DFT results

With HSE12s, we obtain for a (100) thin film of HfTi2Al2 (about 7 Å thick (on the ordered crystal's own axes), with In for the outermost Al) a density of states within about 0.2 eV of the Fermi energy of 0.693 states/eV per atom. With LDA, we obtain for Ca4Zn2Al(10-11) (R-3m) (8.7 Å film) a density of states within about 0.2 eV of the Fermi energy of 0.783 states/eV per atom.